DFT results

Calculations on the V_Pd (q = 0) defect in NiPd2Te6 (space group P-31m) (relative to the pure elements, supercell of 27 atoms) with r2SCAN+SOC yield an energy of formation of 1.66 eV.

With HSE, we obtain for Al2SiS (space group I-42d) a theoretical energy band gap of 1.75 eV.

With r²SCAN, we obtain for the (001) surface of Ir6CoGa5 (space group Immm) (19.1 Å film) (remark: doubtful: it includes the strain energy of another functional's geometry) a surface energy γ of 1.53 J m⁻².

Calculations on PdSmKO3 (space group C2/m) with PBEsol+DMFT (remark: 4f levels left out) yield a theoretical energy band gap of 1.52 eV.

Calculations on the Ga_Sn defect in a sheet of SnZrS4 (on 1 of 6 sublattice sites) with GGA-PBEsol yield a theoretical maximum gap around the Fermi energy of 0.391 eV and a theoretical E_LUMO − E_HOMO of 0.000 eV.

With rVV10, we obtain for a neutral Se-on-S antisite (site 5 of 5) in Hf2Ta2S5Se3 (space group P3m1) (36-atom cell) a DOS within ~0.4 eV of E_F of 0.362 states/eV per atom.

Calculations on Au4Ca3Ge2 (space group C2/m) with PET-OMAD-S (machine-learned potential) (remark: without LO-TO splitting) yield a highest phonon wavenumber at q = 0 (without LO–TO splitting) of 221 1/cm.

Calculations on a (10-10)-oriented film of CoFe3Ta2 (approximately 12 Å thick, indexed in the unit cell of the ordered structure) with HSE03 yield a theoretical energy band gap of 0.00 eV.

With GGA-PBEsol, we obtain for hexagonal Mn3Ge (space group P6_3/mmc) a DOS within ~0.4 eV of E_F of 1.235 states/eV per atom, a spin polarization P close to the Fermi level of 39.30 % and a maximum spin magnetic moment on a single atom of 1.435 Bohr magnetons. Measurements on Mn3Ge (P63/mmc) find an ordered moment of 2.4 μB (D0_19, for Mn, 77 K, composition Mn3.4Ge).

Calculations on the (1 0 0) surface plane of Al5P2AsSb2 (space group Imm2) (4.1-Å-thick slab) with PBEsol+D3 yield an electron affinity of 3.56 eV.

With GGA-PBEsol, we obtain for the V_Pd (q = 0) defect (site 1 of 4) in Sn2Pd9Hf (space group P4/mmm) (periodic cell with 24 atoms) a DOS within ~0.4 eV of E_F of 0.256 states/eV per atom.

With optB88-vdW, we obtain for the V_Sb (q = 0) defect (5-fold site) in hafnium diantimonide (HfSb2) (space group P4/nmm) (24-atom host supercell, Sb-rich regime) (remark: doubtful: it includes the strain energy of another functional's geometry) an energy of formation of 2.47 eV.

With DFT-LDA, we obtain for BeHfSi (space group P63/mmc) a theoretical energy band gap of 0.00 eV.

With r2SCAN+SOC, we obtain for the (1 1 0) surface plane of Mo3GeSi5 (space group Imm2) (12.2-Å-thick slab) a surface energy γ of 2.50 J m⁻².

With HSE, we obtain for W8LaC9 (space group R3m) (long dopant–dopant distance) (remark: doubtful: it includes the strain energy of another functional's geometry) a binding energy E_b of the defect pair (negative for attraction) of -1.149 eV.

Calculations on the (11-20) surface plane of GaMo2C (space group R3m) (9.0-Å-thick slab) with N12 yield a work function φ of 3.74 eV.

Calculations on the (11-20) surface plane of CuNiLa2O6 (space group R-3) (5.4-Å-thick slab) with GGA-PBEsol yield a DOS within ~0.2 eV of E_F of 0.553 states/eV per atom, a spin polarization P close to the Fermi level of -58.05 % and a maximum spin magnetic moment on a single atom of 0.666 Bohr magnetons.

With r²SCAN, we obtain for ordered Mo0.75W0.25 (space group Fm-3m) a mass density of 12.46 g/cm^3, an average nearest-neighbor distance of 2.733 Å, an a-axis lattice constant of 6.311 Å, an average distance between Mo and its 8 nearest neighbours of 2.733 Å and an average distance between W and its 8 nearest neighbours of 2.733 Å.

With r2SCAN+D3(BJ)-ATM, we obtain for a neutral O vacancy in a sheet of CaOCl (24-atom cell) an electron affinity of 3.80 eV.

Calculations on the (11-20) surface plane of Fe2LaSi (space group R-3m) (4.0-Å-thick slab) with optPBE-vdW (remark: doubtful: it includes the strain energy of another functional's geometry) yield a surface energy γ of 1.62 J m⁻².

Calculations on Hg2Mg2RbAs3 (space group Pmmm) with HSE yield an a-axis lattice constant of 4.445 Å, a b lattice parameter of 4.475 Å, a lattice constant c of 10.75 Å, a mass density of 5.905 g/cm^3, an average nearest-neighbor distance of 2.826 Å and an average distance between Rb and its 20 nearest neighbours of 4.110 Å.

With PET-OMat-S (machine-learned potential), we obtain for CrGaInScO6 (space group R3) an arithmetic mean of the Voigt and Reuss shear moduli of 78.56 GPa, a VRH Young's modulus of 205.1 GPa, a c11 of 297.1 GPa, a c12 of 140.3 GPa, a c13 of 115.8 GPa and a c33 of 251.5 GPa.

With BEEF-vdW, we obtain for Ni4Fe3Mn (space group P2/m) a DOS within ~0.4 eV of E_F of 0.980 states/eV per atom, a spin polarization P close to the Fermi level of -5.10 % and a maximum spin magnetic moment on a single atom of 2.572 Bohr magnetons.

Calculations on a neutral Ge vacancy (site 1 of 8) in Sn5Ge8Si (space group Cm) (42-atom cell, from the pure elements) with GGA-PBEsol yield an energy of formation of 1.40 eV.